{"compound": "zircon-type GdVO₄", "system": "(3 1 0) surface plane", "method": "r²SCAN+U", "surface energy [J m-2]": 0.8}
{"compound": "AlF₃", "space_group": "Pm3̄m, No. 221", "system": "(2 1 0) surface plane", "method": "r2SCAN meta-GGA", "surface energy [J m-2]": 1.0}
{"compound": "In₂SbAs", "space_group": "P4̄m2, No. 115", "system": "(0 0 1) surface plane", "method": "r2SCAN meta-GGA", "surface energy [J m-2]": 0.6}
{"compound": "HfZr₂O", "space_group": "C2/c, No. 15", "system": "(0 1 0) surface plane", "method": "r2SCAN meta-GGA", "surface energy [J m-2]": 2.0}
{"compound": "Pd₄GaGe₃", "space_group": "Pm, No. 6", "system": "(0 1 1) surface plane", "method": "r2SCAN meta-GGA", "surface energy [J m-2]": 1.1}
{"compound": "Sc2BiTe", "space_group": "Pbcm", "system": "(010) surface", "method": "DFT (PBEsol)", "surface energy [J m-2]": 0.8}
{"compound": "Ti₂NbZn", "space_group": "Fm3̄m, No. 225", "system": "(1 0 0) surface plane", "method": "r2SCAN meta-GGA", "surface energy [J m-2]": 2.1}
{"compound": "HfZrN₂", "space_group": "R3̄m, No. 166", "system": "(101̄7) surface plane", "method": "DFT (PBEsol)", "surface energy [J m-2]": 2.2}
{"compound": "Fe₄CoAl₅", "space_group": "P4/mmm, No. 123", "system": "(1 1 0) surface plane", "method": "r2SCAN meta-GGA", "surface energy [J m-2]": 2.2}
{"compound": "CaMn₂F₆", "space_group": "P4₂/mnm, No. 136", "system": "(1 1 0) surface plane", "method": "r2SCAN meta-GGA", "surface energy [J m-2]": 0.6}
{"compound": "Ba₂HfTiO₆", "space_group": "P4mm, No. 99", "system": "(3 1 0) surface plane", "method": "r²SCAN+rVV10", "surface energy [J m-2]": 1.6}
{"compound": "Zr₄C₃O", "space_group": "Cmmm, No. 65", "system": "(0 1 0) surface plane", "method": "r2SCAN meta-GGA", "surface energy [J m-2]": 1.6}
{"compound": "Sc2OsCd", "space_group": "Fm-3m", "system": "(110) surface", "method": "r2SCAN meta-GGA", "surface energy [J m-2]": 1.5}
{"compound": "Mg₇HgCd₂₄Te₃₂", "space_group": "Fmm2, No. 42", "system": "(0 1 0) surface plane", "method": "r2SCAN meta-GGA", "surface energy [J m-2]": 0.3}
{"compound": "ZnSnBi2", "space_group": "I-42d", "system": "(105) surface", "method": "r²SCAN+rVV10", "surface energy [J m-2]": 0.6}
{"compound": "Be₂Ge₂AsP₃", "space_group": "C2, No. 5", "system": "(2 0 1̄) surface plane", "method": "r²SCAN+rVV10", "surface energy [J m-2]": 1.3}
{"compound": "Nb₃W", "space_group": "Fm3̄m, No. 225", "system": "(2 1 1) surface plane", "method": "r²SCAN+rVV10", "surface energy [J m-2]": 3.1}
{"compound": "W2Si", "space_group": "Fddd", "system": "(100) surface", "method": "r2SCAN meta-GGA", "surface energy [J m-2]": 2.7}
{"compound": "Pb₇Sn₈MoTe₁₆", "space_group": "Fmm2, No. 42", "system": "(2 0 1̄) surface plane", "method": "r²SCAN+rVV10", "surface energy [J m-2]": 0.3}
{"compound": "VPt", "space_group": "P4/mmm", "system": "(101) surface", "method": "r2SCAN meta-GGA", "surface energy [J m-2]": 2.3}
{"compound": "Sn₂Te₅", "space_group": "C2/m, No. 12", "system": "(1 0 1̄) surface plane", "method": "r²SCAN+rVV10", "surface energy [J m-2]": 0.3}
{"compound": "TaBe₃", "space_group": "R3̄m, No. 166", "system": "(101̄1) surface plane", "method": "DFT-LDA", "surface energy [J m-2]": 3.2}
{"compound": "CsC₂N₅", "space_group": "C2/c, No. 15", "system": "(0 0 1) surface plane", "method": "r2SCAN meta-GGA", "surface energy [J m-2]": 0.1}
{"compound": "BaPtGa", "space_group": "P2₁3, No. 198", "system": "(2 1 1) surface plane", "method": "r2SCAN meta-GGA", "surface energy [J m-2]": 0.8}
{"compound": "CuZn₂InSe₄", "space_group": "I4̄, No. 82", "system": "(1 0 1) surface plane", "method": "r²SCAN+rVV10", "surface energy [J m-2]": 0.7}
{"compound": "LiMg3Rh2", "space_group": "Fd-3m", "system": "(331) surface", "method": "r2SCAN meta-GGA", "surface energy [J m-2]": 1.2}
{"compound": "CsPb2I5", "space_group": "I4/mcm", "system": "(332) surface", "method": "r²SCAN+rVV10", "surface energy [J m-2]": 0.3}
{"compound": "WCr₂", "space_group": "Fd3̄m, No. 227", "system": "(2 1 0) surface plane, NSP calculation", "method": "r2SCAN meta-GGA", "surface energy [J m-2]": 3.5}
{"compound": "L12 Pt₃Zn", "space_group": "Pm3̄m, No. 221", "system": "(2 2 1) surface plane", "method": "r2SCAN meta-GGA", "surface energy [J m-2]": 1.7}
{"compound": "FeNi₅Al₂", "space_group": "Cmmm, No. 65", "system": "(1 1 0) surface plane", "method": "r2SCAN meta-GGA", "surface energy [J m-2]": 2.4}
{"compound": "Ag₂ZrTeO₆", "space_group": "R3̄, No. 148", "system": "(202̄5) surface plane", "method": "r2SCAN meta-GGA", "surface energy [J m-2]": 1.1}
{"compound": "Hg₈Zn₃TiTe₁₂", "space_group": "P1, No. 1", "system": "(1 0 1̄) surface plane", "method": "r²SCAN+rVV10", "surface energy [J m-2]": 0.3}